Calculated properties

Crystal, Theory, Remark, Thermochemical threshold energy at 0 K [eV]
the gas-phase dissociative ionization e⁻ + POCl → PO + Cl⁺ + 2 e⁻, r2SCAN-D4//ωB97X-D3(BJ), not checked against measurements, 16.87
the gas-phase dissociative ionization e⁻ + Hf(vinyl)4 → Hf(vinyl)3⁺ + C2H3 + 2 e⁻, B2GP-PLYP-D3(BJ)//ωB97X-D3(BJ), not checked against measurements, 9.40
gas-phase ion-pair formation e⁻ + Mo(tBu)F5 → Mo(tBu)F4⁺ (as loosely held pieces) + F⁻ + e⁻, r2SCAN-D4//ωB97X-D3(BJ), not checked against measurements, 8.58
the gas-phase dissociative ionization e⁻ + SrBr → Sr + Br⁺ + 2 e⁻, PBE0-D3(BJ)//ωB97X-D3(BJ), not checked against measurements, 15.52